Computed values

r²SCAN+rVV10 predicts that a freestanding (001)-oriented monoclinic HfO2 (P21/c) thin film with a thickness of 3 cation layers (bare) (remark: not checked against measurements; it may have no barrier to the lower form; only metastable) has a spacing between cation layers 1 and 2 (counted from the face with the higher vacuum level) of 2.639 Å and a spacing between cation layers 2 and 3 (counted from the face with the higher vacuum level) of 2.612 Å.

HSE06 on r²SCAN geometries (VASP) predicts that Si_P at the (111) CTB in indium phosphide (F-43m, No. 216) (a rotation twin, charge -1, relative to its site in the bulk on the polar fault's lower-energy side) (remark: not checked against measurements; uncertain by about 0.005 eV from the potential step across the fault) has a site energy (1.3 Å from the fault's middle towards the cation face, in hexagonal stacking) of 0.022 eV and a site energy (2.1 Å from the fault's middle towards the anion face, in cubic stacking) of 0.005 eV.

r²SCAN gives an In atom (bonded to 5 O; 3.21 Å from the defect) at interstitial H (charge +1; as a hydroxyl; nearest metals In at 2.6 Å, In at 2.7 Å, In at 2.8 Å, Ga at 3.0 Å and In at 3.2 Å) in a-In–Ga–Zn–O with cation ratio In:Ga:Zn = 10:1:1 (remark: not checked against measurements; a learned potential made the glass; without the cell's charged background, about 0.2 eV higher per unit of positive charge; with the core hole its sign may differ) an initial-state In 1s binding-energy shift (relative to its element's mean in the defect-free film) of -0.01 eV and an initial-state In 1s binding-energy shift (relative to the same atom without the defect) of 0.13 eV.

r²SCAN+rVV10 gives the reaction HfCp(NMe2)3 → C11H22HfN3* + H* (by C-H scission; HfCp(NMe2)3 = (cyclopentadienyl)tris(dimethylamido)hafnium) on clean tungsten (110) surface (1.13 nm² cell) (remark: this method missed its lab check on barriers; crowded by its periodic images) a transition-state energy (relative to the separated reactants) of -3.21 eV.

ωB97M(2) with measured sublimation enthalpies and rev-vdW-DF2's formation energy of the solid gives the reaction Ni(acac)2(g) + 2/3 Si3H8(g) → NiSi2(s) + 2 CH3C(O)CHCCH2(g) + 5/3 H2(g) + 2 H2O(g) (acac: acetylacetonate) (remark: the same calculation in ωB97M-V missed its lab check) a reaction enthalpy at 298 K of 2.03 eV.

r²SCAN+rVV10 predicts that the etch step (*GeF)(*Si)2SiF + HF(g) → (*GeF)(*Si)SiF2 + *SiH (HF breaking the Si-Si back bond) on Si0.5Ge0.5(100)(2×1) with two F per dimer (one on each atom) (at the Si that starts bonded to F at 1.60, Si at 2.35, Si at 2.36 and Ge at 2.47 Å, whose 2.36 Å bond breaks, 1.22 nm² cell) (remark: not checked against measurements; one random arrangement of the alloy) has an adsorption energy before reaction (negative if bound) of -0.59 eV and a reaction energy (from the separated reactants to the product) of -0.94 eV.

HSE06 gives a N interstitial (N_i) in w-aluminum nitride (in its lowest form at each charge) (remark: not checked against measurements) a lowest principal value of the elastic dipole (positive if it expands the crystal) (charge 0) of 11.1 eV, a middle principal value of the elastic dipole (positive if it expands the crystal) (charge 0) of 12.0 eV and a highest principal value of the elastic dipole (positive if it expands the crystal) (charge 0) of 20.8 eV.

HSE06 + Boltzmann transport with a constant mean free path gives BaAl2Ge2 (Pnma) (r2SCAN structure, axes b < a < c) (remark: not checked against measurements; its Fermi surface is small, so slight doping could change this greatly) a transverse orbital magnetoresistance Δρ/ρ (averaged over three axes, with field times mean free path at 100 T nm) of 5.5 %, a transverse orbital magnetoresistance Δρ/ρ (averaged over three axes, with field times mean free path at 1000 T nm) of 300 %, a longitudinal orbital magnetoresistance Δρ/ρ (averaged over three axes, with field times mean free path at 100 T nm) of 0.51 % and a longitudinal orbital magnetoresistance Δρ/ρ (averaged over three axes, with field times mean free path at 1000 T nm) of 3.6 %.

r²SCAN+rVV10 gives a free-standing (001) film of 6 cation layers cut from monoclinic (P21/c) ZrO2 (with 1 × (3 O replaced by 2 N) on each face per 27 Å² cell) (remark: not checked against measurements; the k-mesh can miss a band edge) an electron affinity (from the bulk band edge, mean of both faces) of 3.76 eV.

HSE06 on r²SCAN geometries predicts that heavily strontium-doped ZnO (P63mc, 2.78% of the zinc replaced, 1.2×10²¹ dopant atoms/cm³) (periodic array of neutral dopants, at the undoped r2SCAN lattice, no spin-orbit coupling) (remark: not checked against measurements) has a shift of the valence band edge on doping (aligned at the host's cores) of 0.009 eV, a spectral weight kept by the valence band edge of 94 %, a share of the valence band edge on Sr of 0.2 %, a shift of the conduction band edge on doping (aligned at the host's cores) of 0.082 eV, a spectral weight kept by the conduction band edge of 95 % and a share of the conduction band edge on Sr of 0.7 %.

CCSD(T)//ωB97X-D3(BJ) predicts that the gas-phase electron-impact dissociative ionization e + VCl3(SH) → VCl2(SH)⁺ + Cl + 2e (remark: not checked against measurements; some of this molecule's thresholds have a large triples correction; spin-contaminated) has a thermochemical threshold energy at 0 K of 12.18 eV.

ωB97M-V//ωB97X-D3(BJ) predicts that dissociative electron attachment to gas-phase GeF4(OH2) yielding F⁻ and GeF3(OH2) (remark: not checked against measurements) has a thermochemical threshold energy at 0 K of 1.80 eV.

PBEsol predicts that monoclinic HfO2, space group P21/c, doped with strontium (3.12% of cation sites) and containing 1.56% compensating oxygen vacancies (clamped to the polar phase's (001) plane at +1% biaxial strain, in its own lowest orientation, one quasi-random Hf31SrO63 cell) (remark: not checked against measurements) has a calculated band gap (counting any defect levels) of 3.85 eV.

PBEsol ΔSCF on HSE06 geometries gives an O atom (bonded to 3 Al at 1.73 to 1.87 Å; 6.2 Å into the amorphous Al2O3 from the interface) in a stack of overlayer of Al2O3 on (001)-oriented GaAs terminated by gallium atoms (remark: atoms' shifts narrowly missed their lab check; one small model of the interface) a core-level O 1s binding-energy shift (relative to the mean line inside the amorphous Al2O3) of 0.03 eV, an initial-state part of the O 1s shift (relative to the mean line inside the amorphous Al2O3) of 0.01 eV and a final-state (screening) part of the O 1s shift (relative to the mean line inside the amorphous Al2O3) of 0.02 eV.

HSE06-D3(BJ)//r²SCAN+rVV10 gives the etch step (*Si)GeHCl2 + HF(g) → *SiH + GeHCl2F(g) (HF breaking the last Ge-Si back bond) on Si(111), with one H on each top Si atom (1.15 nm² cell) (remark: its k-points omit Γ, so the gap may be too wide) a calculated gap of the thin slab with its surface states (before the step) of 1.85 eV, a highest occupied level of the slab (before the step, relative to vacuum) of -5.78 eV, a lowest unoccupied level of the slab (before the step, relative to vacuum) of -3.93 eV, a calculated gap of the thin slab with its surface states (at the transition state) of 1.85 eV, a calculated gap of the thin slab with its surface states (after the step, with any gaseous product gone) of 1.85 eV and a highest occupied level of the slab (after the step, with any gaseous product gone, relative to vacuum) of -5.31 eV.

r²SCAN gives W on Ir's site at the intrinsic stacking fault on (111) in Ir (Fm-3m) (remark: not checked against measurements) a segregation energy (on the site nearest the fault plane, negative if bound) of -0.284 eV.

HISS gives an interstitial O2 molecule in amorphous In-Ga-Zn oxide (In:Ga:Zn = 2:3:1) (at a site beside a void where it rests at charge 0 as a triplet O2 molecule, with O bonded to In at 2.53 Å, and O bonded to no metal) (remark: a learned potential made the glass; not checked against measurements, and a related check on crystals missed; one site in one model) a transition level below conduction band (0/-2) of 1.17 eV, a transition level below conduction band (0/-1) of 1.46 eV and a transition level below conduction band (-1/-2) of 0.88 eV.

scalar-relativistic r²SCAN predicts that a neutral Ne atom interacting with a neutral As atom in vacuum (lowest electronic state found) has a highest occupied orbital energy (1 Å apart) of -3.70 eV, a highest occupied orbital energy (1.1 Å apart) of -3.71 eV, a highest occupied orbital energy (1.2 Å apart) of -3.76 eV, a highest occupied orbital energy (1.3 Å apart) of -3.84 eV, a highest occupied orbital energy (1.4 Å apart) of -3.92 eV and a highest occupied orbital energy (1.5 Å apart) of -4.02 eV.

LDA on r²SCAN+rVV10 geometries predicts that Si_Al at the 180° (10-10) domain wall in wurtzite AlN (the zigzag inversion boundary IDB*, charge +1, one defect per 93 Å² of wall, wall moving held flat) (remark: not checked against measurements) has a barrier for the same area of wall without the defect of 2.976 eV.

CCSD(T)//ωB97X-D3(BJ) gives the gas-phase dissociative ionization e⁻ + iPr → C3H6⁺ + H + 2 e⁻ (parent molecule: isopropyl radical) (remark: not checked against measurements) a thermochemical threshold energy at 0 K of 11.19 eV.

r²SCAN predicts that an O atom (bonded to 3 In; 2.96 Å from the defect) at interstitial H (charge -1; as H on metal; nearest metals In at 1.7 Å, Ga at 2.9 Å, In at 3.0 Å, In at 3.4 Å and In at 3.4 Å) in a-In–Ga–Zn–O with cation ratio In:Ga:Zn = 3:1:2 (remark: such values missed their lab check; a learned potential made the glass; usually not the lowest form at this charge) has a quadrupole coupling C_Q of ¹⁷O of 6.26 MHz and a field-gradient asymmetry η of 0.44.

RPBE on rescaled rev-vdW-DF2 geometries predicts that B in place of one Si atom 0.4 Å below the Sc-terminated ScSi(010) surface (axes c < a < b) (remark: the same calculation in rev-vdW-DF2 missed its lab check on pure metals; run without spin, though it may be magnetic; reference state: run without spin, though it may be magnetic) has a segregation energy (from the like site 5.4 Å deep, negative if this site is favored) of -0.04 eV.

rev-vdW-DF2 predicts that an antiparallel bilayer of ZrSe2 sliding from AbC AcB to AbC BaC stacking (under a vertical pressure of 2 GPa, sites lettered from the bottom, anions in capitals) (remark: the same calculation in r2SCAN+rVV10 missed its lab check; sensitive to the choice of valence shells) has a width of a shear domain wall (Frenkel-Kontorova model) of 3.14 nm.

harmonic transition-state theory on r²SCAN+rVV10//rev-vdW-DF2 gives Ti(CH2)Cl3(ads) → TiCl3(ads) + CH2(ads) on γ-TiAl(110) with Al termination (remark: the same calculation in rev-vdW-DF2 missed its lab check on barriers; the saddle has no imaginary mode on a rigid slab; the slab's lower magnetic state isn't used) a log10 of the forward rate constant in s⁻¹ (200 °C) of 9.6, a log10 of the forward rate constant in s⁻¹ (300 °C) of 10.2 and a log10 of the forward rate constant in s⁻¹ (400 °C) of 10.6.

optB88-vdW//rev-vdW-DF2 predicts that the reaction Mo((CH3)3CN)* + O* → Mo(CH3C(CH2)(CH3)N)* + OH* on Mo(111) (remark: the same calculation in rev-vdW-DF2 missed its lab check) has an activation barrier from the separately adsorbed reactants of 1.13 eV.

r²SCAN-D4/SMD//B3LYP-D4 predicts that the aqueous cleavage of the Si-O bond of Si(OH)2(O⁻)-OSiH3 (a cluster model of SiO2 in an alkali) by OH⁻ (3 further explicit waters, etchant at 1 mol/L, associative path) (remark: this method missed its lab check; the change with temperature is unreliable; continuum solvation is poor at so high a charge) has a log10 of the Eyring rate per bond in s⁻¹ (80 °C, 1 mol/L of etchant) of 4.2.

DLPNO-CCSD(T)/CBS//B3LYP-D4 plus ωB97M-V/SMD solvation gives Si–O bond cleavage by HF in the low-k organosilicate cluster model Si(CH3)2(OH)-OH in aqueous solution (3 further explicit waters, etchant at 1 mol/L, associative path) (remark: this method missed its lab check) a Gibbs energy barrier at 25 °C (largest rise from the reactants or any minimum reached first) of 98.7 kJ/mol and a log10 of the Eyring rate per bond in s⁻¹ (25 °C, 1 mol/L of etchant) of -4.5.

r²SCAN on HSE06 geometries gives a pair made of C at the O position and C at the O position (C_O–C_O) in alpha-quartz silica (charge +1, spin 1/2, about C1 symmetry, nucleus: C with 1 C at 1.30 Å and 2 Si at 1.82 to 1.88 Å, part of the defect, 1.3 Å from the atom with the most spin) (remark: this charge is never the stable one) a net spin on the atom (in its Voronoi cell) of 0.214 electrons.

r²SCAN+rVV10//rev-vdW-DF2 gives the reaction CH3C(O)2CHC(CH)O* → CH3C(O)2CHC(C)O* + H* on Ru(10-11) (remark: the same calculation in rev-vdW-DF2 missed its lab check) an activation barrier from the adsorbed reactant of 0.44 eV.

rev-vdW-DF2 predicts that a 5-layer stack of WSe2 in AbA BaB AbA BaB AbA stacking (sites lettered from the bottom, anions in capitals) (remark: not checked against measurements) has a spacing between the facing atomic planes of layers 1 and 2 (from the bottom) of 3.178 Å, a spacing between the facing atomic planes of layers 2 and 3 (from the bottom) of 3.179 Å, a spacing between the facing atomic planes of layers 3 and 4 (from the bottom) of 3.179 Å and a spacing between the facing atomic planes of layers 4 and 5 (from the bottom) of 3.178 Å.

r²SCAN with HSE06 band edges predicts that F on Se's site in zinc-blende ZnSe (F-43m) (with the pure elements as reservoirs) (remark: not checked against measurements) has a formation energy with Fermi level in mid gap of -1.11 eV and a most stable charge with Fermi level in mid gap of 1 e.

r²SCAN gives the N_O defect in a-In-Ga-Zn-O with a cation ratio of In:Ga:Zn = 1:1:4 (at an O site originally bonded to Zn at 1.97 Å, Zn at 1.97 Å, In at 2.08 Å, In at 2.48 Å) (remark: a learned potential made the glass; not checked against measurements, and a related check on crystals missed; a single hole may be bound too weakly; one site in one model) an effective correlation energy U of -0.14 eV.